Calculated properties

At the HSE level, Be on C's site next to Mg on C's site in C (Fd-3m) (charge +1, spin 1/2, about Cs symmetry, nucleus: C with 4 C at 1.53 to 1.54 Å, 2.38 Å from the atom with the most spin, mean of 2 alike) shows a carbon-13 contact hyperfine coupling of 22.5 MHz, a ¹³C anisotropic hyperfine parameter b (A∥ = a + 2b) of 5.16 MHz, a net spin within the atom's Voronoi cell of 0.037 electrons, a N_s↑ − N_s↓ in the atom's PAW sphere of 0.004 electrons and an integrated p spin density inside the atomic PAW sphere of 0.025 electrons.
According to PBEsol on HSE06 geometries, the Sc(Si)-C(i) complex in 4H-SiC (P63mc) (4H polytype, charge 0, spin 1/2, on the quasi-cubic site of Si, about Cs symmetry, nucleus: C with 4 Si at 1.87 to 1.89 Å, 3.01 Å from the atom with the most spin, mean of 2 alike) has a carbon-13 contact hyperfine coupling of 14.6 MHz, a ¹³C anisotropic hyperfine parameter b (A∥ = a + 2b) of 1.90 MHz and a net spin within the atom's Voronoi cell of 0.019 electrons.